DFT results

ScAu2Sn(111) (space group Fm-3m) | DFT (r2SCAN) | electron work function 4.8 eV